Relaxed structures from a DFT study of interstitial O near the interface of amorphous Hf0.5Zr0.5O2 on amorphous SiO2

They can include metastable forms and reference structures, such as a clean host or a free molecule. Learned potentials proposed many of the starting structures, and made any amorphous part.

A periodic cell (Hf20O151Si35Zr20), relaxed in r2SCAN:
226
Lattice="11 0 0 0 11 0 0 0 24.4819" pbc="T T T"
O 7.072 3.693 0.094
Hf 8.061 7.344 0.137
Si 8.034 2.376 0.199
Zr 3.307 10.748 0.229
O 0.775 8.67 0.426
O 1.246 3.275 0.544
O 7.068 1.246 0.925
Hf 4.355 7.583 0.917
O 9.356 2.791 1.078
Zr 10.657 4.663 1.149
O 6.277 7.984 1.241
Hf 10.825 10.276 1.244
O 1.605 0.253 1.287
O 8.748 5.809 1.417
O 9.081 8.72 1.386
Zr 7.318 10.091 1.48
O 4.003 0.861 1.867
O 3.396 9.22 1.91
O 9.135 0.158 1.99
Zr 2.28 2.136 2.08
O 0.672 5.932 2.308
O 4.257 3.327 2.502
O 3.481 6.682 2.495
Hf 5.722 1.925 2.697
O 0.296 9.106 2.931
O 5.872 10.79 2.908
O 0.302 1.636 3.004
O 7.439 2.979 2.953
Hf 9.339 1.921 3.102
Hf 7.918 4.957 3.138
O 9.869 4.152 3.215
Hf 1.734 7.645 3.271
O 7.615 9.174 3.321
O 1.776 3.616 3.439
Zr 9.423 8.303 3.44
Zr 3.727 10.452 3.523
O 5.981 5.468 3.57
Zr 3.965 5.004 3.695
O 2.641 1.071 3.972
O 8.393 6.659 4.205
O 8.265 0.63 4.37
Zr 0.423 5.037 4.386
O 0.014 7.155 4.494
O 2.748 8.797 4.554
O 5.457 1.667 4.655
O 2.248 6.008 4.652
Zr 6.726 10.163 4.852
Hf 1.188 2.051 5.01
O 10.062 2.388 5.201
O 4.723 10.191 5.221
O 7.705 4.43 5.323
O 3.978 3.896 5.428
O 9.378 9.111 5.352
O 6.216 8.24 5.466
O 0.358 0.207 5.605
O 4.522 6.342 5.61
Zr 6.597 6.289 5.554
O 1.345 3.913 5.88
Zr 9.304 0.386 6.089
O 10.23 5.324 6.089
Hf 4.182 8.387 6.208
Hf 4.469 2.126 6.331
Zr 9.953 7.358 6.337
O 2.45 1.584 6.644
Zr 9.045 3.66 6.556
Hf 2.841 5.2 6.698
O 7.408 10.604 6.737
O 8.155 6.824 7.054
Zr 1.04 10.135 7.129
O 8.4 1.844 7.164
O 0.528 8.133 7.315
O 2.965 9.808 7.265
O 2.987 7.133 7.421
O 4.949 0.498 7.534
O 6.22 5.689 7.602
O 5.916 2.77 7.651
O 10.009 10.439 7.801
O 3.366 3.612 8.005
O 5.093 8.638 7.999
O 0.038 2.952 8.103
O 1.273 5.482 8.128
Zr 6.852 0.882 8.248
O 4.971 5.603 8.322
O 8.822 4.249 8.501
Zr 1.842 2.231 8.585
O 1.241 0.274 8.793
Hf 7.812 6.05 8.949
Hf 1.679 7.349 9.003
Hf 4.006 10.435 8.985
Hf 5.04 3.663 9.316
Zr 10.805 4.611 9.287
O 9.748 6.519 9.283
Hf 4.76 7.436 9.541
O 3.543 1.456 9.592
O 6.045 10.387 9.645
O 8.452 1.089 9.695
O 3.119 8.683 9.674
O 0.409 8.845 9.849
Zr 10.241 10.672 9.793
O 6.811 7.482 9.912
O 6.796 4.543 10.032
O 3.289 6.144 10.096
O 5.999 2.099 10.246
O 1.367 3.511 10.401
Hf 7.958 2.859 10.593
O 0.837 6.141 10.649
O 9.005 9.247 10.705
O 9.789 3.708 10.961
O 10.919 0.934 11.096
O 3.966 3.736 11.107
Zr 10.319 7.581 11.058
Zr 7.019 9.339 11.07
O 5.017 8.369 11.439
O 3.847 10.669 11.407
Hf 4.141 1.716 11.592
Hf 2.462 5.079 11.588
Hf 0.197 2.636 11.968
O 8.83 6.605 12.062
O 7.233 10.878 12.246
Si 4.109 9.379 12.345
O 2.314 1.919 12.484
O 7.885 2.395 12.482
O 0.306 7.829 12.729
Si 6.983 1.206 13.131
O 5.427 1.647 13.057
O 0.925 4.356 13.087
O 3.368 5.924 13.144
O 7.174 8.225 13.132
O 2.841 8.751 13.126
Si 8.29 7.063 13.491
O 5.128 9.792 13.568
O 0.21 1.906 13.846
Si 1.739 1.443 13.963
O 1.853 10.873 14.143
Si 10.986 7.597 14.282
Si 6.07 8.698 14.285
O 9.547 4.171 14.358
O 7.608 5.889 14.361
O 9.381 7.809 14.442
Si 0.142 4.566 14.537
Si 4.225 6.062 14.495
O 5.251 7.34 14.532
Si 2.22 9.369 14.505
O 7.433 0.909 14.656
O 4.986 4.637 14.714
O 0.341 6.136 14.826
O 2.688 2.176 15.025
O 0.902 8.649 15.083
Si 8.322 4.748 15.272
O 6.962 9.399 15.442
O 3.323 9.334 15.686
O 7.14 3.784 15.852
O 0.614 3.856 15.906
O 3.387 6.3 15.883
Si 7.606 10.867 15.855
Si 5.525 3.92 16.071
O 4.86 2.468 16.376
O 9.152 10.902 16.365
Si 3.312 2.02 16.505
O 9.086 5.381 16.544
O 3.027 0.538 17.048
O 0.248 1.438 16.97
O 6.778 0.33 17.16
Si 0.821 2.959 17.223
Si 3.311 9.967 17.171
O 5.02 4.839 17.329
Si 4.151 6.222 17.317
O 2.423 2.957 17.487
O 5.262 7.383 17.531
Si 9.948 0.658 17.566
O 4.728 9.873 17.858
Si 8.875 5.707 18.101
O 2.33 9.102 18.114
O 7.563 6.566 18.277
Si 6.14 10.411 18.306
O 9.09 1.811 18.355
O 3.069 6.499 18.489
O 0.085 3.499 18.567
O 10.138 6.553 18.619
O 6.996 9.069 18.623
Si 6.403 7.559 18.666
O 10.318 10.566 18.704
O 8.641 4.347 18.935
Si 9.63 3.106 19.183
Si 2.56 7.894 19.179
O 5.963 0.28 19.634
O 1.161 7.609 19.855
Si 10.624 7.226 19.994
O 5.872 7.158 20.146
Si 9.864 10.198 20.218
O 3.594 8.381 20.346
O 9.82 8.591 20.355
O 8.402 10.774 20.581
Si 6.996 0.52 20.832
O 9.664 2.847 20.794
O 7.184 2.107 20.953
O 10.438 6.149 21.196
Si 4.709 7.559 21.198
O 10.925 10.892 21.232
Si 8.362 2.853 21.765
O 3.962 6.261 21.808
O 7.837 4.33 22.14
O 6.306 10.973 22.177
O 5.41 8.488 22.347
O 1.073 7.481 22.636
Si 0.454 0.322 22.688
O 1.022 1.859 22.682
Si 10.691 6.571 22.744
O 5.226 4.21 22.8
O 2.623 4.099 22.869
Si 3.9 5.132 22.985
O 1.751 10.264 23.002
Si 6.134 9.707 23.135
O 8.566 2.045 23.17
Si 6.71 4.627 23.279
O 9.461 7.441 23.267
Si 1.995 2.794 23.607
Si 1.629 8.651 23.568
O 6.78 6.167 23.669
O 10.846 5.334 23.783
O 10.453 0.016 23.887
O 7.521 9.319 23.881
O 3.204 8.589 23.953
O 3.119 1.782 24.202
O 3.94 5.912 24.395
O 5.273 10.204 24.437

A periodic cell (Hf20O151Si35Zr20), relaxed in r2SCAN:
226
Lattice="11 0 0 0 11 0 0 0 24.4819" pbc="T T T"
O 7.055 3.689 0.091
Hf 8.029 7.347 0.122
Si 8.016 2.369 0.198
Zr 3.274 10.734 0.266
O 0.756 8.649 0.435
O 1.213 3.279 0.555
O 7.049 1.238 0.923
Hf 4.322 7.576 0.936
O 9.329 2.791 1.09
Zr 10.626 4.662 1.144
O 6.245 7.974 1.249
Hf 10.787 10.247 1.238
O 1.55 0.248 1.297
O 8.705 5.791 1.39
O 9.05 8.707 1.39
Zr 7.293 10.089 1.494
O 3.967 0.838 1.897
O 3.365 9.219 1.94
O 9.115 0.155 1.997
Zr 2.244 2.126 2.092
O 0.603 5.947 2.329
O 4.218 3.304 2.47
O 3.421 6.677 2.499
Hf 5.688 1.914 2.718
O 0.253 9.094 2.947
O 5.851 10.791 2.937
O 0.276 1.663 3.039
O 7.409 2.959 2.969
Hf 9.308 1.914 3.123
Hf 7.864 4.948 3.087
O 9.814 4.154 3.222
Hf 1.703 7.653 3.302
O 7.593 9.177 3.329
O 1.768 3.65 3.422
Zr 9.377 8.275 3.449
O 5.925 5.426 3.548
Zr 3.704 10.449 3.568
Zr 3.89 4.966 3.651
O 2.591 1.055 3.982
O 8.306 6.626 4.159
O 8.256 0.614 4.391
Zr 0.35 5.042 4.382
O 10.954 7.153 4.532
O 2.741 8.783 4.588
O 5.414 1.694 4.672
O 2.19 6.016 4.656
Zr 6.708 10.156 4.883
Hf 1.156 2.044 5.032
O 10.023 2.389 5.219
O 4.705 10.2 5.27
O 3.903 3.895 5.383
O 7.62 4.414 5.38
O 6.179 8.216 5.448
O 9.316 9.075 5.366
Zr 6.536 6.242 5.53
O 4.504 6.317 5.61
O 0.351 0.21 5.674
O 1.272 3.921 5.861
Zr 9.278 0.37 6.124
O 10.156 5.338 6.111
Hf 4.199 8.386 6.251
Hf 4.497 2.205 6.39
Zr 9.936 7.371 6.385
Zr 9 3.661 6.588
Hf 2.768 5.202 6.631
O 2.465 1.671 6.666
O 7.357 10.665 6.747
O 8.02 6.825 6.967
O 8.45 1.837 7.236
Zr 0.994 10.117 7.206
O 0.594 8.085 7.254
O 3.103 7.062 7.448
O 2.931 9.783 7.368
O 4.946 0.566 7.573
O 5.965 2.907 7.632
O 9.922 10.305 7.79
O 3.461 3.728 8
O 5.144 8.661 8.033
O 0.011 3.026 8.086
O 1.268 5.492 8.086
O 5.788 5.771 8.222
Zr 6.816 0.999 8.273
O 8.724 4.292 8.54
Zr 1.858 2.273 8.585
O 1.021 0.421 8.74
Hf 7.812 6.177 8.844
Hf 1.763 7.352 8.967
Hf 4.098 10.336 9.031
O 9.792 6.603 9.153
Hf 5.08 4.051 9.29
Zr 10.786 4.642 9.262
Hf 4.94 7.305 9.549
O 3.414 1.295 9.558
O 3.234 8.55 9.727
O 0.484 8.899 9.747
O 6.112 10.508 9.676
O 8.456 1.115 9.751
O 7.014 7.681 9.84
Zr 10.211 10.743 9.782
O 3.432 5.97 9.944
O 6.004 2.355 10.166
O 7.077 4.808 10.312
O 1.34 3.534 10.361
O 0.921 6.189 10.591
Hf 8 2.843 10.695
O 5.81 5.346 10.815
O 9.095 9.302 10.763
O 3.853 3.659 10.996
O 9.812 3.713 10.965
Zr 10.392 7.644 10.994
Zr 7.091 9.398 11.08
O 10.893 0.927 11.155
O 5.146 8.355 11.409
O 3.918 10.621 11.362
Hf 4.16 1.717 11.466
Hf 2.501 5.072 11.531
Hf 0.244 2.64 11.966
O 8.945 6.635 12.02
Si 4.194 9.342 12.306
O 7.321 10.917 12.289
O 2.355 1.898 12.427
O 7.882 2.421 12.566
O 0.374 7.862 12.674
O 5.416 1.634 12.977
O 0.99 4.354 13.067
O 3.442 5.917 13.067
O 7.263 8.239 13.112
O 2.934 8.716 13.1
Si 6.962 1.213 13.173
Si 8.38 7.071 13.444
O 5.206 9.776 13.53
O 0.287 1.9 13.84
Si 1.818 1.432 13.921
O 1.964 10.864 14.098
Si 0.062 7.609 14.229
O 9.614 4.17 14.343
O 7.688 5.892 14.302
Si 6.143 8.683 14.259
Si 4.288 6.052 14.428
O 9.461 7.814 14.409
Si 0.209 4.571 14.52
O 5.325 7.321 14.485
Si 2.312 9.357 14.469
O 7.346 0.932 14.715
O 5.034 4.622 14.665
O 0.414 6.145 14.775
O 2.751 2.185 14.984
O 0.982 8.652 15.037
Si 8.377 4.757 15.238
O 7.002 9.388 15.44
O 3.4 9.317 15.665
O 7.185 3.804 15.82
O 3.432 6.302 15.806
O 0.666 3.872 15.9
Si 7.606 10.864 15.877
Si 5.567 3.921 16.031
O 9.164 10.933 16.345
O 4.909 2.467 16.352
Si 3.359 2.016 16.469
O 9.123 5.399 16.518
O 3.066 0.527 16.995
O 0.273 1.442 16.96
Si 3.339 9.957 17.148
O 6.803 0.292 17.206
Si 0.861 2.958 17.211
O 5.041 4.845 17.277
Si 4.162 6.221 17.259
O 2.465 2.938 17.463
O 5.261 7.384 17.523
Si 9.967 0.67 17.554
O 4.728 9.865 17.891
Si 8.889 5.714 18.074
O 2.332 9.092 18.069
O 7.555 6.54 18.249
Si 6.144 10.382 18.344
O 9.118 1.823 18.351
O 3.053 6.486 18.411
O 0.126 3.495 18.561
O 10.133 6.578 18.604
Si 6.397 7.524 18.669
O 6.989 9.035 18.666
O 10.321 10.57 18.693
O 8.678 4.354 18.913
Si 2.563 7.876 19.127
Si 9.665 3.116 19.177
O 5.962 0.259 19.666
O 1.174 7.592 19.83
Si 10.633 7.231 19.983
O 5.866 7.101 20.144
Si 9.874 10.206 20.21
O 3.603 8.348 20.295
O 9.845 8.6 20.356
O 8.411 10.773 20.584
Si 7.007 0.519 20.847
O 9.676 2.865 20.792
O 7.199 2.107 20.946
O 10.434 6.152 21.184
Si 4.701 7.543 21.181
O 10.934 10.904 21.225
Si 8.371 2.859 21.76
O 3.943 6.266 21.825
O 7.83 4.331 22.138
O 6.324 10.991 22.203
O 5.391 8.507 22.312
O 1.054 7.483 22.632
Si 0.442 0.314 22.694
O 1.009 1.851 22.702
Si 10.672 6.571 22.736
O 5.213 4.205 22.792
O 2.611 4.092 22.888
Si 3.889 5.127 22.994
O 1.737 10.255 23.019
Si 6.107 9.711 23.133
O 8.567 2.054 23.171
Si 6.697 4.622 23.271
O 9.438 7.436 23.26
Si 1.975 2.791 23.628
Si 1.611 8.641 23.576
O 6.757 6.164 23.655
O 10.827 5.337 23.782
O 7.487 9.31 23.891
O 10.426 10.99 23.878
O 3.184 8.575 23.971
O 3.089 1.78 24.246
O 3.936 5.9 24.41
O 5.237 10.201 24.432

A periodic cell (Hf20O151Si35Zr20), relaxed in r2SCAN:
226
Lattice="11 0 0 0 11 0 0 0 24.4819" pbc="T T T"
O 7.066 3.741 0.067
Hf 8.039 7.374 0.135
Si 8.013 2.417 0.192
Zr 3.3 10.779 0.241
O 1.214 3.306 0.548
O 0.774 8.714 0.457
O 7.044 1.302 0.93
Hf 4.332 7.615 0.919
O 9.328 2.837 1.081
Zr 10.63 4.684 1.172
O 6.251 7.995 1.21
O 1.601 0.284 1.281
Hf 10.807 10.326 1.265
O 9.082 8.771 1.352
O 8.707 5.914 1.52
Zr 7.307 10.134 1.465
O 4.009 0.895 1.878
O 3.399 9.269 1.926
O 9.097 0.199 1.977
Zr 2.264 2.156 2.074
O 0.654 5.963 2.312
O 4.242 3.374 2.493
O 3.453 6.724 2.499
Hf 5.713 1.971 2.717
O 0.255 9.141 2.946
O 5.891 10.827 2.936
O 0.269 1.639 2.981
O 7.423 3.035 2.99
Hf 9.31 1.952 3.105
O 9.842 4.183 3.234
Hf 7.89 5.023 3.238
Hf 1.71 7.696 3.284
O 7.579 9.123 3.262
O 1.73 3.624 3.433
Zr 9.387 8.262 3.381
Zr 3.756 10.495 3.537
Zr 3.965 5.049 3.675
O 5.96 5.5 3.661
O 2.601 1.069 3.951
O 8.408 6.667 4.343
O 8.247 0.63 4.359
Zr 0.405 5.072 4.378
O 10.992 7.191 4.479
O 2.756 8.826 4.566
O 5.39 1.731 4.656
O 2.223 6.053 4.657
Zr 6.766 10.085 4.851
Hf 1.181 2.071 4.999
O 10.057 2.383 5.183
O 4.769 10.181 5.228
O 9.281 9.124 5.288
O 3.939 3.936 5.395
O 7.651 4.438 5.428
O 6.204 8.162 5.476
O 0.362 0.224 5.625
O 4.46 6.357 5.645
Zr 6.523 6.206 5.792
O 1.317 3.939 5.866
Zr 9.285 0.383 6.073
O 10.207 5.366 6.071
Hf 4.189 8.415 6.195
Zr 9.866 7.38 6.29
Hf 4.523 2.237 6.382
O 2.49 1.686 6.639
Zr 9.09 3.66 6.578
Hf 2.817 5.211 6.655
O 7.372 10.657 6.717
O 8.09 6.822 7.104
Zr 0.978 10.137 7.148
O 8.474 1.838 7.206
O 0.571 8.075 7.205
O 2.908 9.769 7.312
O 4.932 0.587 7.547
O 6.012 2.88 7.64
O 3.276 7.024 7.648
O 9.925 10.286 7.739
O 5.179 8.813 7.916
O 3.503 3.755 8.019
O 5.877 5.768 8.044
O 0.068 3.034 8.061
O 1.295 5.536 8.089
Zr 6.835 0.958 8.235
O 8.884 4.324 8.449
Zr 1.886 2.274 8.551
O 1.017 0.417 8.7
Hf 1.67 7.429 8.902
Hf 7.797 6.058 8.99
Hf 4.063 10.394 8.991
Hf 5.201 3.946 9.348
Zr 10.833 4.629 9.281
O 9.797 6.527 9.328
Hf 4.889 7.422 9.327
O 3.401 1.309 9.556
O 8.45 1.064 9.705
O 3.178 8.605 9.661
O 0.432 8.901 9.742
O 6.08 10.489 9.65
Zr 10.176 10.715 9.742
O 6.945 7.656 9.797
O 5.959 2.204 10.185
O 7.043 4.532 10.167
O 3.549 6.015 10.242
O 1.338 3.503 10.392
O 4.979 5.717 10.549
O 1.061 6.214 10.583
Hf 7.988 2.803 10.696
O 9.072 9.269 10.761
O 3.863 3.634 11.024
O 9.811 3.654 10.951
Zr 10.377 7.631 11.025
O 10.878 0.858 11.149
Zr 7.045 9.377 11.051
O 5.1 8.395 11.312
O 3.856 10.631 11.359
Hf 4.16 1.69 11.487
Hf 2.432 4.976 11.679
Hf 0.218 2.562 11.96
O 8.902 6.609 12.012
Si 4.157 9.328 12.262
O 7.279 10.905 12.261
O 2.33 1.909 12.444
O 7.852 2.414 12.582
O 0.385 7.73 12.698
O 5.392 1.612 13.015
O 0.922 4.319 13.095
O 7.218 8.201 13.101
O 2.904 8.688 13.065
Si 6.945 1.192 13.17
O 3.356 5.844 13.196
Si 8.342 7.043 13.441
O 5.171 9.739 13.498
O 0.263 1.858 13.848
Si 1.8 1.408 13.931
O 1.956 10.837 14.083
Si 6.102 8.657 14.246
O 7.655 5.863 14.304
Si 0.042 7.552 14.253
O 9.574 4.135 14.395
O 9.438 7.783 14.395
Si 2.294 9.324 14.442
Si 4.258 6.023 14.512
O 5.283 7.299 14.498
Si 0.163 4.531 14.565
O 7.361 0.895 14.701
O 5.026 4.604 14.735
O 0.378 6.101 14.842
O 2.736 2.154 14.995
O 0.962 8.625 15.021
Si 8.341 4.752 15.271
O 6.97 9.362 15.423
O 3.382 9.274 15.639
O 0.647 3.818 15.924
O 7.176 3.785 15.874
O 3.437 6.275 15.906
Si 7.598 10.827 15.865
Si 5.56 3.885 16.091
O 9.154 10.877 16.348
O 4.904 2.425 16.371
Si 3.355 1.972 16.475
O 9.077 5.447 16.529
O 3.066 0.479 16.986
O 0.27 1.386 16.96
Si 3.34 9.909 17.125
O 6.793 0.274 17.186
Si 0.86 2.897 17.227
Si 4.191 6.181 17.344
O 5.037 4.785 17.356
O 2.462 2.886 17.476
Si 9.958 0.622 17.553
O 5.323 7.32 17.556
O 4.741 9.81 17.848
Si 8.917 5.702 18.106
O 2.341 9.052 18.06
O 9.112 1.781 18.344
Si 6.137 10.364 18.326
O 7.619 6.548 18.391
O 3.103 6.475 18.506
O 0.137 3.43 18.581
O 10.196 6.527 18.623
Si 6.429 7.522 18.72
O 7.001 9.037 18.671
O 10.317 10.535 18.7
O 8.697 4.313 18.89
Si 9.665 3.069 19.174
Si 2.579 7.881 19.165
O 5.941 0.251 19.641
O 1.189 7.608 19.867
Si 10.652 7.219 20.002
O 5.867 7.132 20.19
Si 9.861 10.187 20.219
O 3.611 8.402 20.319
O 9.839 8.579 20.357
O 8.391 10.754 20.574
Si 6.991 0.512 20.823
O 9.668 2.833 20.789
O 7.19 2.099 20.922
O 10.454 6.154 21.213
Si 4.693 7.578 21.21
O 10.908 10.903 21.237
Si 8.354 2.853 21.746
O 3.916 6.303 21.829
O 7.818 4.333 22.095
O 6.301 -0.001 22.181
O 5.385 8.521 22.353
Si 0.44 0.344 22.692
O 1.013 1.88 22.684
O 1.056 7.504 22.669
O 5.212 4.249 22.776
Si 10.669 6.601 22.76
O 2.603 4.13 22.883
Si 3.883 5.16 22.993
O 1.738 10.289 23.008
Si 6.118 9.735 23.137
O 8.547 2.067 23.166
Si 6.705 4.656 23.239
O 9.44 7.482 23.259
Si 1.972 2.824 23.616
O 6.798 6.196 23.621
Si 1.611 8.684 23.589
O 10.789 5.37 23.815
O 10.442 0.046 23.896
O 7.506 9.348 23.88
O 3.19 8.622 23.965
O 3.1 1.823 24.227
O 3.943 5.931 24.408
O 5.269 10.244 24.443

A periodic cell (Hf20O151Si35Zr20, charge -1, net moment 1 μB), relaxed in r2SCAN:
226
Lattice="11 0 0 0 11 0 0 0 24.4819" pbc="T T T"
O 7.06 3.666 0.122
Si 8.015 2.331 0.217
Hf 8.078 7.346 0.16
Zr 3.292 10.734 0.237
O 1.243 3.258 0.525
O 0.794 8.651 0.475
O 7.036 1.205 0.916
Hf 4.358 7.603 0.917
O 9.352 2.754 1.062
Zr 10.642 4.624 1.15
O 1.57 0.246 1.283
O 8.741 5.72 1.297
O 6.293 7.973 1.271
Hf 10.794 10.246 1.274
O 9.077 8.686 1.456
Zr 7.327 10.074 1.529
O 3.986 0.842 1.85
O 3.418 9.242 1.886
O 9.127 0.17 2.019
Zr 2.264 2.134 2.072
O 0.584 5.958 2.311
O 4.207 3.293 2.4
O 3.406 6.701 2.441
Hf 5.696 1.911 2.65
O 7.431 2.922 2.899
O 5.881 10.816 2.913
O 0.29 1.691 3.025
Hf 7.828 4.92 2.973
O 0.268 9.141 2.995
Hf 9.327 1.924 3.152
O 9.804 4.149 3.193
Hf 1.686 7.649 3.282
O 1.778 3.68 3.366
O 5.894 5.434 3.354
O 7.66 9.266 3.395
Zr 3.715 10.459 3.527
Zr 3.876 4.968 3.566
Zr 9.43 8.334 3.608
O 2.621 1.089 3.95
O 8.283 6.638 3.993
Zr 0.308 5.09 4.369
O 8.324 0.655 4.464
O 2.778 8.794 4.501
O 5.488 1.733 4.626
O 2.212 6.035 4.604
O 10.992 7.167 4.569
Zr 6.738 10.256 4.907
Hf 1.174 2.11 4.992
O 7.513 4.408 5.2
O 4.737 10.236 5.192
O 9.996 2.458 5.25
O 3.898 3.939 5.309
Zr 6.598 6.337 5.359
O 6.219 8.295 5.366
O 0.333 0.288 5.576
O 4.579 6.327 5.578
O 9.317 9.013 5.554
O 1.253 3.974 5.81
O 10.039 5.331 6.017
Hf 4.25 8.398 6.173
Zr 9.3 0.473 6.256
Hf 4.553 2.281 6.306
Zr 8.83 3.717 6.498
O 2.517 1.751 6.585
Hf 2.769 5.275 6.569
Zr 9.907 7.306 6.641
O 7.418 10.706 6.79
O 7.82 6.668 6.975
Zr 1.132 10.201 7.038
O 3.044 9.844 7.056
O 0.693 8.241 7.214
O 4.975 0.646 7.448
O 8.473 1.9 7.414
O 3.164 7.088 7.459
O 5.961 2.985 7.634
O 1.176 5.579 7.897
O 5.158 8.762 7.914
O 10.239 10.548 7.866
O 3.421 3.849 7.957
O 0.103 2.941 8.11
Zr 6.792 0.957 8.372
O 8.836 4.478 8.351
Zr 1.937 2.349 8.543
O 5.608 5.854 8.613
O 1.719 0.293 8.721
O 9.762 6.981 8.662
Hf 3.848 10.569 8.84
Hf 1.714 7.372 8.92
Hf 7.736 6.159 8.997
Zr 10.722 4.633 9.163
Hf 5.079 3.97 9.281
Hf 4.856 7.606 9.495
O 3.123 8.805 9.548
O 8.226 0.025 9.637
O 3.701 1.668 9.562
O 5.77 10.582 9.635
O 6.941 7.797 9.866
O 0.443 8.745 9.918
Zr 10.21 10.454 9.88
O 3.274 6.344 10.135
O 5.831 2.173 10.172
O 6.886 4.471 10.19
O 0.762 6.058 10.305
O 1.425 3.562 10.35
O 9.01 5.931 10.724
O 10.983 0.867 10.94
O 9.846 3.579 10.896
Zr 7.149 9.678 10.86
Zr 10.321 7.421 11.03
O 3.962 3.934 11.093
O 9.162 9.106 11.068
O 5.1 8.586 11.397
O 3.801 10.869 11.489
Hf 4.143 1.892 11.603
Hf 2.386 5.28 11.558
Hf 8.104 4.236 11.679
Hf 0.277 2.567 11.823
Si 4.168 9.543 12.317
O 7.186 10.992 12.327
O 0.885 7.067 12.431
O 2.297 1.986 12.48
O 7.857 2.54 12.636
O 7.436 5.695 12.827
O 2.863 8.864 13.019
O 5.404 1.813 13.082
O 0.789 4.337 13.068
Si 6.949 1.33 13.188
O 3.37 5.973 13.165
O 9.619 7.325 13.267
O 7.277 8.307 13.252
Si 8.049 6.925 13.616
O 5.105 9.877 13.64
O 0.154 1.925 13.763
Si 1.69 1.496 13.937
Si 0.191 7.258 13.859
O 1.776 10.929 14.15
Si 6.095 8.791 14.291
Si 2.106 9.391 14.348
O 9.41 4.312 14.397
Si 0.068 4.487 14.536
Si 4.241 6.144 14.487
O 5.284 7.409 14.536
O 0.7 8.612 14.557
O 7.331 1.028 14.743
O 5.016 4.729 14.729
O 0.29 6.066 14.91
O 2.643 2.227 14.999
O 7.997 6.448 15.167
O 6.949 9.492 15.489
Si 8.387 4.903 15.552
O 3.021 9.252 15.673
O 0.521 3.745 15.894
O 7.115 3.973 15.947
O 3.388 6.364 15.875
Si 7.575 10.957 15.896
Si 5.492 3.992 16.089
O 4.853 2.513 16.318
O 9.143 10.979 16.351
Si 3.306 2.054 16.456
O 9.3 5.034 16.86
O 3.06 0.556 16.972
O 0.263 1.396 17.05
Si 3.272 9.974 17.091
O 6.833 0.366 17.274
Si 0.801 2.932 17.256
Si 4.1 6.243 17.328
O 4.894 4.822 17.368
O 2.412 2.964 17.466
Si 9.91 0.678 17.598
O 5.276 7.324 17.574
O 4.777 9.834 17.576
O 2.374 9.212 18.195
Si 8.96 5.661 18.295
O 7.617 6.506 18.253
Si 6.101 10.351 18.277
O 9.081 1.868 18.37
O 3.001 6.569 18.472
O 0.11 3.469 18.634
O 6.963 9.017 18.624
O 10.187 6.61 18.695
Si 6.44 7.484 18.677
O 10.223 10.561 18.729
Si 2.583 7.965 19.214
Si 9.664 3.084 19.287
O 8.724 4.393 19.261
O 5.838 0.152 19.647
O 1.189 7.735 19.933
Si 10.668 7.28 20.071
O 5.935 7.08 20.167
O 3.69 8.378 20.337
Si 9.797 10.203 20.253
O 9.8 8.6 20.427
O 8.311 10.731 20.582
Si 6.896 0.466 20.821
O 7.127 2.053 20.924
O 9.662 2.689 20.869
O 10.485 6.158 21.225
Si 4.765 7.516 21.206
O 10.857 10.911 21.254
Si 8.312 2.759 21.778
O 3.974 6.233 21.792
O 7.832 4.251 22.157
O 6.236 10.948 22.191
O 5.458 8.433 22.366
Si 0.418 0.308 22.711
O 1.003 1.839 22.688
O 1.093 7.451 22.681
O 5.236 4.197 22.815
Si 10.712 6.548 22.785
O 2.632 4.083 22.864
Si 3.908 5.119 22.989
O 1.709 10.239 23.003
O 8.483 1.952 23.18
Si 6.136 9.68 23.161
Si 6.723 4.604 23.298
O 9.494 7.436 23.301
Si 1.992 2.776 23.598
Si 1.623 8.639 23.599
O 6.817 6.148 23.663
O 10.865 5.288 23.779
O 3.205 8.587 23.94
O 7.535 9.321 23.895
O 10.423 10.987 23.91
O 3.118 1.758 24.174
O 3.955 5.921 24.383
O 5.255 10.146 24.452
